## amorphous Ge44In18Te38
r²SCAN+rVV10 results
remark: a learned potential made the glass
density: 5.719 g/cm³
Young modulus: 40.4 GPa
mean coordination number ⟨r⟩: 3.44
avg. bond length: 2.718 Å
ΔEf: -0.0308 eV/atom

## As₃₄S₃₇.₆Se₂₈.₄ glass
a learned potential results
density: 3.473 g/cm³
total atom concentration: 34.88 atoms/nm³
average coordination: 2.338